| crystal | symmetry | functional | bulk over shear modulus | longitudinal sound speed [km/s] | transverse sound speed [km/s] | mean sound speed [km/s] | Debye temperature [K] | minimum lattice thermal conductivity [W/(m K)] |
|---|---|---|---|---|---|---|---|---|
| CsRbSe5 | Cm | r²SCAN+rVV10 | 1.94 | 2.71 | 1.50 | 1.67 | 156 | 0.31 |